Calculated properties

We ran PBEsol + non-self-consistent spin-orbit coupling on rescaled r2SCAN geometries on a freestanding NW (wire axis ∥ [100], D = 0.93 nm) of Mo$_2$N (I4$_1$/amd) (24 atoms per unit cell, composition Mo$_{16}$N$_8$) and found that its DOS at E$_F$ is 0.574 states/(eV atom).
We ran one-shot HSE06 on r2SCAN+rVV10 orbitals and geometries on a free-standing (100) slab of polar orthorhombic (Pca21) Hf$_{0.5}$Zr$_{0.5}$O$_2$ with 6 cation layers (polar axis c, Hf and Zr in alternating planes, 1×2 cell, bare, doped with 1 Zn for Hf and 1 O vacancy per 51 Å² cell, dopants in the second cation layer at the face with the lower vacuum level before doping) (remark: not checked against measurements) and found that its solution energy for uptake of wurtzite ZnO and release of monoclinic HfO$_2$ is 0.869 eV per Zn.
When an In atom (bonded to 6 O; 3.62 Å from the defect) at interstitial H (charge +1; as a hydroxyl; nearest metals In at 2.6 Å, In at 2.6 Å, In at 2.6 Å, In at 2.7 Å and In at 2.8 Å) in non-crystalline In$_2$O$_3$ is calculated with DFT (r2SCAN) (remark: such values missed their lab check, which had only other elements; a learned potential made the glass), the C_Q(¹¹⁵In) is 170 MHz and the electric-field-gradient (EFG) asymmetry η is 0.52.
We ran HSE06 on r2SCAN geometries on an O atom (bonded to 2 In, 1 Ga and 1 Zn; 2.97 Å from the defect) at interstitial H (charge -1; as a hydroxyl; nearest metals Zn at 2.5 Å, In at 2.6 Å, In at 2.7 Å, In at 2.7 Å and In at 2.7 Å) in non-crystalline InGaZnO$_4$ formed by cooling at 3 kelvin per picosecond (remark: such values missed their lab check; a learned potential made the glass; metals trap two of the electrons, and in HSE06 such forms are almost never as stable as charge +1; includes a lasting rearrangement of the glass) and found that its ¹⁷O C_Q is -2.73 MHz.
We ran RPBE//rev-vdW-DF2 on the reaction Ni(CH3CH(CH2)CH3)Cl* + H* → NiCl* + CH3CH(CH3)CH3* on Al-terminated NiAl(100) (remark: this method puts whole depositions too far uphill) and found that its surface reaction energy ΔE, each adsorbate in its own cell is -0.09 eV.
When an O atom (bonded to 2 In and 1 Zn; 3.92 Å from the defect) at an O vacancy (charge +2; the missing O was bonded to 4 In; nearest metals In at 2.1 Å, In at 2.2 Å, In at 2.5 Å, In at 2.6 Å and Zn at 3.4 Å) in amorphous In-Ga-Zn oxide (In:Ga:Zn = 10:1:1) is calculated with DFT (r2SCAN) (remark: not checked against measurements; a learned potential made the glass; without the cell's charged background, about 0.2 eV higher per unit of positive charge; with the core hole its sign may differ), the O 1s XPS binding energy shift (initial-state approximation) referenced to the mean of all O sites in the defect-free film is -0.12 eV and the initial-state oxygen 1s core-electron binding energy minus that of the same atom without the defect is -0.11 eV.
We ran DFT (r2SCAN) on CoSi$_2$ (Fm$\bar{3}$m) (cubic fluorite, shear plane (110), shear direction [001], all other σ$_{ij}$ = 0) (remark: the structure may change to another form before the highest stress; past the first instability in r2SCAN) and found that its Si–Si distance for the most elongated Si–Si neighbor pair under 14.9% shear strain is 2.914 Å, its Si–Si distance for the most elongated Si–Si neighbor pair under 15.8% shear strain is 2.930 Å, its Si–Si distance for the most elongated Si–Si neighbor pair under 16.6% shear strain is 2.946 Å, its Si–Si distance for the most elongated Si–Si neighbor pair under 17.5% shear strain is 2.960 Å, its Si–Si distance for the most elongated Si–Si neighbor pair under 21% shear strain is 3.011 Å and its Si–Si distance for the most elongated Si–Si neighbor pair under 24.5% shear strain is 3.065 Å.
When the mean spectrum of 64 random O atoms in amorphous In-Ga oxide (In:Ga = 1:2) (defect-free, 1 eV broadening, energy scale calibrated to ZnO's measured peak) is calculated with r2SCAN with half a core hole (remark: not checked against measurements; a learned potential made the glass), the peak photoabsorption cross section in the single-peaked O K-edge spectrum is 0.93 Mb.
We ran r2SCAN+rVV10 on a free-standing (010) film of 6 cation layers cut from polar orthorhombic (Pca21) HfO2 (polar axis c, with 2 × (O replaced by NH) on each face per 26 Å² cell) (remark: not checked against measurements) and found that its bulk-normalized polar displacement at the slab center (component along the bulk polarization) is 113 % and its mid-film cation–anion polar displacement (in-plane magnitude) is 0.326 Å.
We ran DFT (r2SCAN) on an O vacancy holding one H (charge +1) in amorphous Ga-Zn mixed oxide with a molar Ga-to-Zn ratio of 2:1 (remark: not checked against measurements; a learned potential made the glass; with the core hole its sign may differ; some sites include a lasting rearrangement of the glass) and found that its 1σ of the initial-state O 1s ΔBE across 25 sites (mean over O within 4 Å of the defect, vs. the same atoms without the defect) is 0.15 eV.
When one He atom in amorphous SiOₓ with x = 1.5 (modelled as Si44O66) (at one cell's bottleneck, in a ring of 10 Si and 9 O atoms, centred 2.55 Å from the nearest atom of the undisturbed glass, closest contact He to O 2.58 Å, at the transition state) is calculated with r2SCAN+rVV10 (remark: the glass is a bond-switching model), the He Bader charge is -0.01 e, the Δr$_{max}$ of the host atoms is 0.06 Å and the distortion energy of the glass matrix is 0.00 eV.
When a short-circuited TaN(111)/Hf$_{0.5}$Zr$_{0.5}$O$_2$(001)/TaN(111) capacitor with a polar Pca2_1 film and Ta-terminated electrodes (8 cation planes thick, ordered alloy, rock-salt TaN strained to fit the film, abrupt single-domain model, polarization counted from cubic fluorite, with 1/2 O added and 1/2 H added for each outermost cation at its top interface) is calculated with RPBE on r2SCAN+rVV10 geometries (remark: not checked against measurements; an electrode reconstructed; a band edge may be pinned at the Fermi level), the difference in average electron barrier height of the two interfaces (polarization up minus down) is 0.11 eV.
When the Ga$_{\mathrm{Hf}}$–F$_{\mathrm{O}}$ pair in HfZrO$_4$ (Pc) (polar orthorhombic phase, Hf and Zr in alternate (001) planes, charge -1, spin 1/2, on the O site with 2 Hf and 1 Zr at a mean 2.11 Å, about C1 symmetry, nucleus: O with 1 Ga at 1.98 Å, 2 Zr at 2.15 to 2.21 Å and 1 Hf at 2.21 Å, 1.98 Å from the atom with the most spin) is calculated with hybrid DFT (HSE06) (remark: this charge is never the stable one), the principal component of A(¹⁷O) with the smallest absolute value is -70.3 MHz, the oxygen-17 hyperfine interaction tensor eigenvalue with the middle absolute value is -70.5 MHz, the largest-magnitude principal value of the ¹⁷O hyperfine tensor is -92.8 MHz and the core correction A$_{1c}$ to the ¹⁷O Fermi-contact hyperfine coupling is 4.91 MHz.
We ran DD-r2SCAN on the V$_{\mathrm{N}}$–C$_{\mathrm{Si}}$ pair in β-Si$_3$N$_4$ (N site surrounded by 3 Si atoms averaging 1.74 Å away, m$_{tot}$(q = 0) = 1 μB, m$_{tot}$(q = -1) = 0 μB, q = 0 not in its ground-state configuration) (remark: such values missed their lab check) and found that its luminescence band width at 0 K for capture of an electron by the defect with charge 0 is 0.63 eV and its PL band width W(0 K) for hole capture by the -1 state is 0.77 eV.
We ran DD-r2SCAN on Re$_{\mathrm{Al}}$ in wurtzite AlN (total magnetization (μB): 1 for q = +3, 2 for q = +2) (remark: such barriers missed their lab check, and real ones can be far lower) and found that its nonradiative hole capture barrier in the Marcus approximation, charge state +2 before capture is 0.00 eV.
When the product-side complex along the gas-phase abstraction path from RuCl₄ + CH₃ to RuCl₃ + CH₃Cl (calculated as a doublet) is calculated with ωB97X-D3(BJ), the total Hirshfeld charge of the reactant 1 fragment is -0.17 e and the net unpaired spin population on the atoms from the first reactant is 0.99.
We ran transition-state theory on rev-vdW-DF2//r2SCAN+rVV10 on the reaction Zr-O-H* + InMe3 → Zr-O-InMe2* + CH4 (next cycle's ligand exchange; following O-H* + ZrCl4 → O-ZrCl3* + HCl and then O-ZrCl3* + H2O → O-ZrCl2(OH)* + HCl and then O-ZrCl2(OH)* + H2O → O-ZrCl(OH)2* + HCl and then O-ZrCl(OH)2* + H2O → O-Zr(OH)3* + HCl; the grafted Zr is bonded to one O and one OH of the surface) on α-cristobalite SiO$_2$(101) with a single-silanol surface concentration of 4.9 × 10¹⁴ cm⁻² (calculated in a cell of 1.63 square nanometers) (remark: r2SCAN+rVV10 missed its lab check on barriers) and found that its log10 of the rate constant (s⁻¹) for reaction from the adsorbed state at 300 °C is 7.7 and its log10 of the rate constant (s⁻¹) for reaction from the adsorbed state at 400 °C is 8.3.
When an extra Ag atom in amorphous SiOₓ with x = 1.5 (charge state -1, E$_F$ at midgap, averaged over the lowest-energy site of each cell) is calculated with PBEsol on r2SCAN geometries (remark: not checked against measurements; the glass is a bond-switching model), the solution energy relative to bulk Ag is 2.65 eV and the dissolution energy with respect to a free Ag atom is -0.44 eV.
When the Ga_As centre near the interface of Al$_2$O$_3$-capped In$_{0.5}$Ga$_{0.5}$As(110) (0.7 Å into the In0.5Ga0.5As from interface 1, the upper (110) face of In0.5Ga0.5As against Al2O3, at a site bonded to 1 Al + 2 Ga + 1 In) is calculated with DFT (r2SCAN) (remark: one site in one model; shallow levels aren't counted), the thermodynamically stable charge state for all Fermi levels in the In$_{0.5}$Ga$_{0.5}$As gap is 0.00 e.
When the gas-phase dissociative ionization e⁻ + SbMe2(NEt2) → SbMe(NEt2)⁺ + CH3 + 2 e⁻ is calculated with r2SCAN-D4//ωB97X-D3(BJ) (remark: not checked against measurements), the thermochemical reaction threshold ΔE(0 K) is 8.40 eV.
We ran r2SCAN on HSE06 geometries on the C$_{\mathrm{i}}$–B$_{\mathrm{C}}$ pair in C (Fd$\bar{3}$m) (charge 0, spin 1/2, about Cs symmetry, nucleus: C with 4 C at 1.49 to 1.56 Å, 2.13 Å from the atom with the most spin, mean of 2 alike) and found that its Voronoi spin population of the atom is 0.036 electrons.
When gaseous ScF2 (name: scandium difluoride) is calculated with binary-encounter-Bethe (BEB) theory on G0W0 levels//ωB97X-D3(BJ) (remark: not checked against measurements), the total electron-impact ionization cross section at 8 eV is 0.153 Å², the total electron-impact ionization cross section at 10 eV is 0.462 Å², the total electron-impact ionization cross section at 12 eV is 0.722 Å², the total electron-impact ionization cross section at 15 eV is 1.13 Å², the total electron-impact ionization cross section at 20 eV is 2.36 Å² and the total electron-impact ionization cross section at 30 eV is 4.01 Å².
When a Zn atom (bonded to 3 O; to 4 O without the defect; 2.66 Å from the defect) at an O vacancy (charge +2; the missing O was bonded to 4 Zn; nearest metals Zn at 2.3 Å, Zn at 2.5 Å, Zn at 2.7 Å, Zn at 2.7 Å and Ga at 3.3 Å) in amorphous Ga-Zn mixed oxide with a molar Ga-to-Zn ratio of 1:1 is calculated with HSE06 on r2SCAN geometries (remark: such values missed their lab check; a learned potential made the glass), the nuclear quadrupole coupling constant C_Q of ⁶⁷Zn is 44.1 MHz.
We ran RPBE//rev-vdW-DF2 on SiH$_3$Cl(ads) → SiH$_2$Cl(ads) + H(ads) on acac-precovered (1.9 nm⁻²) Ni/Si-terminated NiSi(111) (1.54 nm² cell, acac: acetylacetonate) (remark: getting through the layer probably has a higher barrier; the reactant is unbound in this method, so this means little) and found that its activation energy (E$_a$) relative to the adsorbed reactant state is 0.28 eV.